First-principles data

gaseous Ni(CO)2(N2), name: dicarbonyl(dinitrogen)nickel by CCSD(T)//ωB97X-D3(BJ) (remark: not checked against measurements) -> vertical electron affinity (VEA) 0.50 eV, adiabatic electron affinity 0.75 eV, anion vertical detachment energy 0.74 eV